DD-PBE0 on HSE06 geometries gives Be on Ga's site next to Li on Ga's site in beta-Ga2O3 (C2/m) (charge -2, spin 1/2, on the Ga site with 4 O at a mean 1.84 Å and the Ga site with 6 O at a mean 2.00 Å, about C1 symmetry, nucleus: Ga with 4 O at 1.81 to 1.86 Å, 3.37 Å from the atom with the most spin) a quadrupole coupling eQVzz/h of ⁶⁹Ga of -20.1 MHz and a net spin on the atom (in its Voronoi cell) of -0.001 electrons.
r2SCAN on HSE06 geometries predicts that Ga-site Zn next to Ga-site Cd in α-GaN (charge 0, spin 1, about C1 symmetry, nucleus: Ga with 4 N at 1.93 to 1.95 Å, 1.93 Å from the atom with the most spin, mean of 2 alike) (remark: the sign means little, as η is near 1) has a quadrupole coupling eQVzz/h of ⁶⁹Ga of -6.19 MHz.